Computed values

Sr₂BaAsPO₈ in R3m, #160 | PBEsol | absorption edge at α = 10 μm⁻¹ 5.516 eV | reflectivity R(λ = 589 nm) 10.05 % | refractive index at 589 nm 1.929 | extinction coefficient k at 589 nm 0.000 | refractive index at 193 nm 2.471 | extinction coefficient k at 193 nm 0.570
chalcopyrite MgSiAs₂, (100) plane strained biaxially by -1.5% | HLE17 | absorption edge at α = 10 μm⁻¹ 2.659 eV | reflectivity R(λ = 589 nm) 29.12 % | refractive index at 589 nm 3.344 | extinction coefficient k at 589 nm 0.037 | refractive index at 193 nm 1.735 | extinction coefficient k at 193 nm 2.395
AgYS₂O₈ in C2/m, #12 | mTASK | absorption edge at α = 10 μm⁻¹ 8.142 eV | reflectivity R(λ = 589 nm) 4.341 % | refractive index at 589 nm 1.526 | extinction coefficient k at 589 nm 0.000 | refractive index at 193 nm 1.673 | extinction coefficient k at 193 nm 0.014
anatase TiO2 in I41/amd, -0.5% uniaxial strain along [100] | HSE06 | absorption edge at α = 10 μm⁻¹ 4.231 eV | refractive index at 589 nm 2.264 | extinction coefficient k at 589 nm 0.000 | refractive index at 193 nm 2.227 | extinction coefficient k at 193 nm 1.113 [observed: unstrained TiO2 (anatase, I41/amd): refractive index = 2.5 (visible light, approximate average value)]
La₂CdO₄ in Cmce, #64, at the lattice parameters of La₂CuO₄ | PBEsol | absorption edge at α = 10 μm⁻¹ 4.126 eV | reflectivity R(λ = 589 nm) 17.28 % | refractive index at 589 nm 2.422 | extinction coefficient k at 589 nm 0.024 | refractive index at 193 nm 2.436 | extinction coefficient k at 193 nm 1.261
Pb₃HgSSe₃ in Pm, #6 | M06-HF | absorption edge at α = 10 μm⁻¹ 6.468 eV | reflectivity R(λ = 589 nm) 14.64 % | refractive index at 589 nm 2.240 | extinction coefficient k at 589 nm 0.000 | refractive index at 193 nm 3.325 | extinction coefficient k at 193 nm 0.066
ordered Sr₀.₂₅Ca₀.₇₅Po in Pm3̄m, #221 | LDA | absorption edge at α = 10 μm⁻¹ 2.315 eV | reflectivity R(λ = 589 nm) 32.06 % | refractive index at 589 nm 3.581 | extinction coefficient k at 589 nm 0.312 | refractive index at 193 nm 1.051 | extinction coefficient k at 193 nm 2.028
Ti₃Ni₃GeSi₂ in Imm2, #44, at the lattice parameters of Ti₃Pt₃GeSi₂ | HSE06 | absorption edge at α = 10 μm⁻¹ 1.482 eV | reflectivity R(λ = 589 nm) 55.16 % | refractive index at 589 nm 5.091 | extinction coefficient k at 589 nm 2.883 | refractive index at 193 nm 1.186 | extinction coefficient k at 193 nm 2.309
Pb2YSbO6 in Fm-3m, on the lattice of Ba2YSbO6 | evGW0@r2SCAN | absorption edge at α = 10 μm⁻¹ 3.641 eV | reflectivity R(λ = 589 nm) 18.62 % | refractive index at 589 nm 2.518 | extinction coefficient k at 589 nm 0.000 | refractive index at 193 nm 1.756 | extinction coefficient k at 193 nm 1.912
CrRuP in Pnma, #62 | rSCAN | absorption edge at α = 10 μm⁻¹ 0.965 eV | reflectivity R(λ = 589 nm) 55.29 % | refractive index at 589 nm 4.810 | extinction coefficient k at 589 nm 3.046 | refractive index at 193 nm 1.909 | extinction coefficient k at 193 nm 2.030
Ga₄Al₂N₅P in Cm, #8, pressurized to 6 GPa | HSE06 | absorption edge at α = 10 μm⁻¹ 4.353 eV | reflectivity R(λ = 589 nm) 17.44 % | refractive index at 589 nm 2.434 | extinction coefficient k at 589 nm 0.004 | refractive index at 193 nm 3.019 | extinction coefficient k at 193 nm 1.109
ordered ZnSe₀.₁₂₅Te₀.₈₇₅ in Pmm2, #25, +3.6% [100]/[001] shear strain | optB88-vdW+U | absorption edge at α = 10 μm⁻¹ 2.377 eV | reflectivity R(λ = 589 nm) 31.08 % | refractive index at 589 nm 3.496 | extinction coefficient k at 589 nm 0.273 | refractive index at 193 nm 1.410
MnMoO4 in P4/nbm | r2SCAN (remark: not the ground state) | absorption edge at α = 10 μm⁻¹ 2.271 eV | reflectivity R(λ = 589 nm) 23.23 % | refractive index at 589 nm 2.798 | extinction coefficient k at 589 nm 0.392 | refractive index at 193 nm 2.152 | extinction coefficient k at 193 nm 1.292 [observed: MnMoO4 (C2/m): refractive index = 2.11 (mean index, strongly birefringent)]
In₂VAsO₈ in I4̄, #82 | HSE06 | absorption edge at α = 10 μm⁻¹ 4.562 eV | reflectivity R(λ = 589 nm) 13.33 % | refractive index at 589 nm 2.150 | extinction coefficient k at 589 nm 0.000 | refractive index at 193 nm 2.301 | extinction coefficient k at 193 nm 0.704
CdGeP₂ chalcopyrite, (110) plane strained biaxially by +1.6% | HLE17 | absorption edge at α = 10 μm⁻¹ 2.001 eV | reflectivity R(λ = 589 nm) 38.25 % | refractive index at 589 nm 4.092 | extinction coefficient k at 589 nm 0.762 | refractive index at 193 nm 1.592 | extinction coefficient k at 193 nm 2.265 [observed: unstrained CdGeP2 (chalcopyrite, I-42d): refractive index = 3.15 (at 10600 nm)]
LuPO4 in I41/amd, on the lattice of LuSbO4 | PBEsol | absorption edge at α = 10 μm⁻¹ 5.330 eV | reflectivity R(λ = 589 nm) 9.992 % | refractive index at 589 nm 1.924 | extinction coefficient k at 589 nm 0.000 | refractive index at 193 nm 2.467 | extinction coefficient k at 193 nm 0.979
chalcopyrite CuBSe2 in I-42d, -4.5% biaxial strain in the (001) plane | SOGGA11 | absorption edge at α = 10 μm⁻¹ 2.371 eV | reflectivity R(λ = 589 nm) 36.99 % | refractive index at 589 nm 4.099 | extinction coefficient k at 589 nm 0.136 | refractive index at 193 nm 2.431 | extinction coefficient k at 193 nm 2.147
BiAsSb2S3Te3 in Pm | rev-vdW-DF2 (remark: doubtful) | absorption edge at α = 10 μm⁻¹ 0.956 eV
InGa4AlN6 in P3, -1.5% uniaxial strain along [0001] | PBEsol | absorption edge at α = 10 μm⁻¹ 3.434 eV | reflectivity R(λ = 589 nm) 21.29 % | refractive index at 589 nm 2.683 | extinction coefficient k at 589 nm 0.265 | refractive index at 193 nm 2.621 | extinction coefficient k at 193 nm 1.428
Mg₂Ge₅ZnO₈ in P4mm, #99, pressurized to 2 GPa | HSE06 | absorption edge at α = 10 μm⁻¹ 3.775 eV | reflectivity R(λ = 589 nm) 17.41 % | refractive index at 589 nm 2.432 | extinction coefficient k at 589 nm 0.000 | refractive index at 193 nm 2.135 | extinction coefficient k at 193 nm 1.496
MgAg₂GeSe₄ in Fmm2, #42 | r2SCAN | absorption edge at α = 10 μm⁻¹ 1.969 eV | reflectivity R(λ = 589 nm) 23.90 % | refractive index at 589 nm 2.810 | extinction coefficient k at 589 nm 0.504 | refractive index at 193 nm 2.176 | extinction coefficient k at 193 nm 1.913
ordered In₀.₂₅Ga₀.₅Al₀.₂₅Sb in C2, #5 | r2SCAN | absorption edge at α = 10 μm⁻¹ 1.740 eV | reflectivity R(λ = 589 nm) 43.42 % | refractive index at 589 nm 4.392 | extinction coefficient k at 589 nm 1.405 | refractive index at 193 nm 0.767 | extinction coefficient k at 193 nm 2.249
orthorhombic CdTiO₃ in Pnma, #62 | HSE06 | absorption edge at α = 10 μm⁻¹ 4.049 eV | reflectivity R(λ = 589 nm) 17.49 % | refractive index at 589 nm 2.438 | extinction coefficient k at 589 nm 0.000 | refractive index at 193 nm 1.816 | extinction coefficient k at 193 nm 1.167
MgGa₂HfN₄ in P2/m, #10 | PBEsol | absorption edge at α = 10 μm⁻¹ 3.099 eV | reflectivity R(λ = 589 nm) 26.98 % | refractive index at 589 nm 3.160 | extinction coefficient k at 589 nm 0.065 | refractive index at 193 nm 2.538 | extinction coefficient k at 193 nm 1.742
Zn₃InAlSe₆ in R3, #146 | r2SCAN | absorption edge at α = 10 μm⁻¹ 3.261 eV | reflectivity R(λ = 589 nm) 22.62 % | refractive index at 589 nm 2.806 | extinction coefficient k at 589 nm 0.137 | refractive index at 193 nm 2.345 | extinction coefficient k at 193 nm 2.029
Na₂SnH₅F in I4mm, #107 | r2SCAN | absorption edge at α = 10 μm⁻¹ 4.440 eV | reflectivity R(λ = 589 nm) 9.032 % | refractive index at 589 nm 1.859 | extinction coefficient k at 589 nm 0.016 | refractive index at 193 nm 2.010 | extinction coefficient k at 193 nm 0.885
Na₂ZnSnS₄ in I4̄2m, #121 | r2SCAN | absorption edge at α = 10 μm⁻¹ 3.495 eV | reflectivity R(λ = 589 nm) 16.89 % | refractive index at 589 nm 2.392 | extinction coefficient k at 589 nm 0.085 | refractive index at 193 nm 2.002 | extinction coefficient k at 193 nm 1.456
Ga5H9 in I4mm, at 1 GPa | HSEsol | absorption edge at α = 10 μm⁻¹ 3.584 eV | reflectivity R(λ = 589 nm) 15.35 % | refractive index at 589 nm 2.288 | extinction coefficient k at 589 nm 0.000 | refractive index at 193 nm 1.927 | extinction coefficient k at 193 nm 1.485
Mg2Sn3ZnO6 in Pm | TPSSh | absorption edge at α = 10 μm⁻¹ 2.570 eV | reflectivity R(λ = 589 nm) 19.68 % | refractive index at 589 nm 2.595 | extinction coefficient k at 589 nm 0.019 | refractive index at 193 nm 1.980 | extinction coefficient k at 193 nm 1.203
ZnSeO₄ in I4₁/a, #88, +1.5% [100] uniaxial strain | HSE06+D3(BJ) | absorption edge at α = 10 μm⁻¹ 5.457 eV | reflectivity R(λ = 589 nm) 9.521 % | refractive index at 589 nm 1.893 | extinction coefficient k at 589 nm 0.000 | refractive index at 193 nm 2.220 | extinction coefficient k at 193 nm 0.380
InAl5P2As4 in P3m1, -1% biaxial strain in the (0001) plane | r2SCAN | absorption edge at α = 10 μm⁻¹ 3.038 eV | reflectivity R(λ = 589 nm) 28.02 % | refractive index at 589 nm 3.248 | extinction coefficient k at 589 nm 0.077 | refractive index at 193 nm 1.535 | extinction coefficient k at 193 nm 2.831
SrVSbO₆ in P1̄, #2, P1̄-ordered, unlike-pair fraction 33% | PBEsol | absorption edge at α = 10 μm⁻¹ 3.002 eV | reflectivity R(λ = 589 nm) 16.66 % | refractive index at 589 nm 2.379 | extinction coefficient k at 589 nm 0.000 | refractive index at 193 nm 1.906 | extinction coefficient k at 193 nm 1.060